First-principles data

Task: estimate the RS-DDH result for chalcopyrite CuBSe2 (I-42d) (+3% uniaxial strain along [110]).
Answer: calculated electronic band gap 2.15 eV

Q: What does DFT-PBEsol give for SrPbSeO6 (P312, No. 149) (using the SrPbTeO6 cell parameters) (remark: doubtful)?
A: The ε∞ (isotropic average) is 4.458 and the orientationally averaged refractive index in the long-wavelength limit is 2.111.

Q: What does DFT-r2SCAN give for MgZn2SSe2 (Imm2, No. 44)?
A: The ε∞ (isotropic average) is 5.337 and the orientationally averaged refractive index in the long-wavelength limit is 2.310.

Task: estimate the DFT-r2SCAN result for TaNbGe (I4mm, No. 107).
Answer: phonon-limited basal-plane resistivity at 300 K 29.66 μΩ·cm, 300 K lattice-scattering resistivity along c 17.45 μΩ·cm, electron-phonon coupling parameter 0.431 and conduction-electron mean free path at 300 K 5.987 nm

Q: What does DFT-r2SCAN give for Pt2CuAl (P4/mmm, No. 123) (remark: without LO-TO splitting)?
A: The highest phonon wavenumber at q = 0 (without LO–TO splitting) is 254 cm⁻¹.

Q: What does DFT-r2SCAN give for ZrSc (Pbcm, No. 57) ((2+2) SL)?
A: The density is 4.708 g/cm^3, the mean nearest-neighbour (NN) spacing is 3.169 Å, the a-axis lattice constant is 6.652 Å, the unit-cell parameter b is 5.639 Å, the c lattice constant is 5.123 Å and the mean interatomic distance between zirconium and its 12 nearest neighbouring atoms is 3.220 Å.

Task: estimate the DD-RSH-CAM result for ramsdellite TiO2.
Answer: calculated smallest valence-to-conduction band gap at the same k-point 5.379 eV
As measured, TiO2 (anatase, I41/amd) has a smallest direct gap of 3.5 eV.

Q: What does PET-OMAD-S (machine-learned potential) give for K2Tl3InBr6 (C2)?
A: The heat of formation is -1.17 eV per atom.

Q: What does r²SCAN+SOC give for LaHg3Al (I4mm, No. 107)?
A: The heat of formation is -0.49 eV per atom.

Task: estimate the PET-MAD-S 1.6 (machine-learned potential) result for Hg3Mg5S5Se3 (P3m1, No. 156).
Answer: frequency of the lowest Γ-point optical mode (negative values denote imaginary frequencies) 16.45 cm⁻¹

Task: estimate the BEEF-vdW result for Pb2SSe (I41/amd).
Answer: heat of formation -0.61 eV per atom

Q: What does DFT-r2SCAN give for Li3Tl2Br5 (C2/m, No. 12) (remark: doubtful: two programs disagree under PBEsol)?
A: The c lattice constant is 10.16 Å.

Q: What does DFT-HSE06 give for alpha-Ti (P63/mmc) (+2.4% biaxial strain in the (10-10) plane)?
A: The electronic DOS in a window of about ±0.2 eV centered on the Fermi energy is 0.615 states/eV per atom, the average electron speed at the Fermi level is 3.920 10⁵ m/s, the strain energy per atom is 14.62 meV per atom and the average in-plane stress (tensile positive) is 5.699 GPa.

Task: estimate the GW (G0W0@r²SCAN) result for ScGeTe3 (P-31m, No. 162) (using the ScSiTe3 cell parameters).
Answer: calculated electronic band gap 1.18 eV

Q: What does PET-OMat-S (machine-learned potential) give for Cu3Ni3Sn2 (Fmmm)?
A: The atomic volume is 13.6 A^3/atom.

Task: estimate the DD-r²SCANH result for MgCN2 (R-3m) (+3% uniaxial strain along [0001]).
Answer: calculated electronic band gap 6.16 eV

Task: estimate the r²SCAN+rVV10 result for Sr2PbSnO6 (P21/c).
Answer: calculated electronic band gap 1.65 eV

Task: estimate the DFT-r2SCAN result for In2GaBi3 (I-4m2, No. 119) (remark: without LO-TO splitting).
Answer: highest phonon wavenumber at q = 0 (without LO–TO splitting) 177 cm⁻¹

Q: What does DFT-HSE06 give for ScRhTe (F-43m, No. 216) (+2.25% (001) biaxial strain, out-of-plane dimension fixed)?
A: The calculated electronic band gap is 0.72 eV.

Q: What does PBEsol+D3 give for Cu2CdGeTe2Se2 (Fmm2, No. 42)?
A: The electronic DOS in a window of about ±0.4 eV centered on the Fermi energy is 0.154 states/eV per atom.

Q: What does DFT-HSE06 give for Cd2Be4S3Se3 (P3m1)?
A: The calculated electronic band gap is 3.12 eV.

Q: What does MACE-MPA-0 (machine-learned potential) give for RuPd5 (P-62m, No. 189) (uniaxial [11-20] strain of +3%, laterally clamped)?
A: The frequency of the lowest Γ-point optical mode (negative values denote imaginary frequencies) is 69.67 cm⁻¹.

Q: What does GW (G0W0@HSE06) give for Cu2CdSiSeTe3 (Cm) (-3% uniaxial strain along [100], other dimensions held)?
A: The calculated smallest valence-to-conduction band gap at the same k-point is 1.345 eV.

Q: What does DFT-r2SCAN give for Rb2LaBiSe4 (P2/m, No. 10) (remark: doubtful)?
A: The average electron effective mass is 0.36 m_e.